Q: What does DFT-r2SCAN give for SrCaLa14 (P4/mmm)?
A: The mean Bader atomic volume of strontium is 25.9 Å³, the mean Bader atomic volume of calcium is 20.4 Å³ and the mean Bader atomic volume of lanthanum is 42.4 Å³.

Task: estimate the DFT-r2SCAN result for Ti2FeAu (P4/mmm).
Answer: mean Bader atomic volume of titanium 10.5 Å³, mean Bader atomic volume of iron 17.1 Å³ and mean Bader atomic volume of gold 23.1 Å³